Within r²SCAN, As1 Pt5 Zn1 (P4/mmm) is found to have a lattice constant a of 3.922 Å and a lattice constant c of 7.128 Å.
Mg4CuIn (C2/c) was studied in GGA-PBEsol, where its lowest optical phonon at the zone centre (negative if imaginary) equals 47.46 cm⁻¹.